crystal & space group & system & theory & remark & effective mass of electrons [m_0] & measured \\
\hline
monoclinic Pb$_{2}$LaBiO$_{6}$ & C2/m, monoclinic & - & PBEsol & - & 0.48 & - \\
orthorhombic CsAuZnSe$_{2}$ & Cmme, orthorhombic & - & r²SCAN & - & 0.34 & - \\
tetragonal ordered W$_{0.75}$Mo$_{0.25}$O$_{3}$ & I4mm, tetragonal & under an applied pressure of 3 GPa & HSE06 & doubtful & 0.27 & - \\
Cs2AgBiCl6 double perovskite & Fm-3m & -0.75% biaxial strain in the (001) plane & HSE06 & - & 0.37 & - \\
tetragonal AgSc$_{4}$AlSe$_{8}$ & P$\bar{4}$2m, tetragonal & -1.2% axial strain in the [100] direction & r²SCAN & - & 3.33 & - \\
hexagonal SnC & P6$_{3}$mc, hexagonal & -0.8% axial strain in the [11$\bar{2}$0] direction & optB88-vdW & - & 0.11 & - \\
cubic Kr & Fm$\bar{3}$m, cubic & under an applied pressure of 4 GPa & r2SCAN+rVV10 & - & 0.37 & Kr (solid, Fm-3m) at ambient pressure: electron mass 0.5 m_e (from Wannier series of methyl iodide impurity, impurity absorption spectra) \\
tetragonal ordered SrZr$_{0.5}$Ti$_{0.5}$O$_{3}$ & P4mm, tetragonal & - & PBEsol & doubtful & 0.67 & - \\